Simulation summary

* aqueous conversion of [Co(C2H7NO)2(H2O)2]²⁺ (octahedral, quartet, ligand bound by 2 alcohol OH and 2 amine N, protonated at coordinated alcohol O ×2) to [Co(C2H7NO)2(H2O)3]²⁺ (octahedral, quartet, ligand bound by 1 alcohol OH and 2 amine N, protonated at alcohol O and coordinated alcohol O), balanced by liquid water; ligand, in any protonation state: ethanolamine: LC-ωPBE-D3(BJ)/SMD//B3LYP-D4 with no outer waters (remark: not checked against measurements) standard Gibbs free energy change at 25 °C 25.4 kJ/mol
* cubic Au (No. 225), jump of one solute Ir atom into a neighboring Au vacancy, d = 2.92 Å, Δ(x, y, z) = (0, 0.5, 0.5) in fractional coordinates: r²SCAN (remark: not checked against measurements; may depend on the cell's size) migration energy Em 1.32 eV
* gaseous InHF2, name: difluorohydridoindium: PBE0-D3(BJ)//ωB97X-D3(BJ) (remark: not checked against measurements) vertical ionization energy 12.36 eV, adiabatic ionization energy (rearranged cation) 8.79 eV, vertical electron affinity 0.32 eV, adiabatic electron affinity 1.54 eV, VDE of the anion 2.56 eV
* cation–anion codoped Pca2₁ Hf0.5Zr0.5O2 (Nb on 6.25% of cation sites, N on 3.12% of anion sites), zero external stress, one Hf15Zr15Nb2O62N2 SQS supercell, one domain, index 1 for the long axis and 3 for the polar axis, pointing along P relative to fluorite: r2SCAN+rVV10 (remark: not checked against measurements) piezoelectric tensor component e33 -1.53 C/m², piezoelectric tensor component e31 -2.00 C/m², piezoelectric tensor component e32 -1.87 C/m², piezoelectric tensor component e15 -0.34 C/m², piezoelectric tensor component e24 0.78 C/m²
* hydroxylated (001) surface of monoclinic HfO2 with 7.6 bridging OH groups per nm², surface Hf atom (bonded to 6 O, and to N of the adsorbate; 0.9 Å below the adsorbate-free surface's top heavy atom) beside the adsorbed product of the step O-H* + Hf(NEtMe)4 → O-Hf(NEtMe)3* + HNEtMe, surface coverage 0.95 nm⁻²: r2SCAN+rVV10 (remark: the product may have lower forms) smallest bond length d(Hf–O) 2.01 Å, maximum Hf–O bond length 2.47 Å, distance from surface Hf to the bonded N atom of the adsorbate 2.44 Å
* InGaZnO4 in the amorphous phase, O atom (bonded to 1 In, 1 Ga and 1 Zn; 3.19 Å from the defect) at an O vacancy holding one H (charge -1; as H on metal; the missing O was bonded to 1 In, 1 Ga and 2 Zn; nearest metals Ga at 2.0 Å, In at 2.1 Å, Zn at 2.3 Å, Zn at 2.4 Å and In at 3.6 Å): r²SCAN (remark: not checked against measurements; a learned potential made the glass; it may ionize in a larger cell; metals trap two of the electrons, and in HSE06 such forms are almost never as stable as charge +1; without the cell's charged background, about 0.2 eV higher per unit of positive charge; with the core hole its sign may differ) initial-state chemical shift of the O 1s binding energy from its mean in the defect-free film -0.52 eV, initial-state contribution to the O 1s binding energy shift, referenced to the same atom with no defect present 0.07 eV
* pair of neutral Kr and Au atoms in vacuum, collision: head-on, energy: CM frame, electronic state: lowest found: scalar-relativistic PBE0 (remark: not checked against measurements) r_min at 1 eV 2.274 Å, r_min at 3 eV 2.013 Å, r_min at 10 eV 1.734 Å, r_min at 30 eV 1.476 Å, r_min at 100 eV 1.194 Å, r_min at 300 eV 0.953 Å
* reaction of SnCl4 with SiH4 to form Sn(SiH3)Cl3 and HCl in the gas phase: transition-state theory with Eckart tunneling on ωB97M-V//ωB97X-D3(BJ) (remark: not checked against measurements) log10 k at 100 °C (high-pressure limit, k in cm³ molecule⁻¹ s⁻¹) -41.0, log10 k at 200 °C (high-pressure limit, k in cm³ molecule⁻¹ s⁻¹) -35.0, log10 k at 300 °C (high-pressure limit, k in cm³ molecule⁻¹ s⁻¹) -31.0, log10 k at 400 °C (high-pressure limit, k in cm³ molecule⁻¹ s⁻¹) -28.1